Simulation summary

At the r2SCAN+rVV10 shifted to the HSE06 gap level, triclinic C20H22CuN4O8 (P-1) shows a refractive index at 589 nm (at 3° from b) of 1.54, a refractive index at 589 nm (at 24° from a) of 1.84 and a refractive index at 589 nm (at 27° from c) of 2.07. At the r2SCAN+rVV10 shifted to the HSE06 gap level, monoclinic GaH8LiN4 (P2_1) shows a refractive index at 589 nm (at 7° from c) of 1.63, a refractive index at 589 nm (along b) of 1.65 and a refractive index at 589 nm (nearly perpendicular to the bc plane) of 1.66. According to r2SCAN shifted to the HSE06 gap, trigonal CmSiBO5 (P3_1) has a refractive index at 589 nm (across c) of 1.77 and a refractive index at 589 nm (along c) of 1.79. At the r2SCAN shifted to the HSE06 gap + spin-orbit coupling level, monoclinic Cd3I2O12Pb2Se4 (P2/c) shows a refractive index at 589 nm (at 52° from c) of 2.05, a refractive index at 589 nm (at 23° from a) of 2.17 and a refractive index at 589 nm (along b) of 2.20. At the r2SCAN+rVV10 shifted to the HSE06 gap level, monoclinic F2S2Tl2U (C2/m) shows a refractive index at 589 nm (at 21° from a) of 2.41, a refractive index at 589 nm (at 18° from c) of 2.91 and a refractive index at 589 nm (along b) of 3.08. According to r2SCAN+rVV10 shifted to the HSE06 gap, monoclinic Cl14FeHg (C2) has a refractive index at 589 nm (along b) of 2.19, a refractive index at 589 nm (nearly perpendicular to the bc plane) of 2.20 and a refractive index at 589 nm (at 4° from c) of 2.73. At the r2SCAN+rVV10 shifted to the HSE06 gap level, triclinic IO3 (P-1) shows a refractive index at 589 nm (nearly perpendicular to the bc plane) of 2.06, a refractive index at 589 nm (at 38° from b) of 2.32 and a refractive index at 589 nm (at 46° from c) of 2.45. At the r2SCAN shifted to the HSE06 gap level, triclinic F2Ge2O3 (P-1) shows a refractive index at 589 nm (at 57° from a) of 1.78, a refractive index at 589 nm (at 34° from c) of 1.81 and a refractive index at 589 nm (at 31° from b) of 1.87.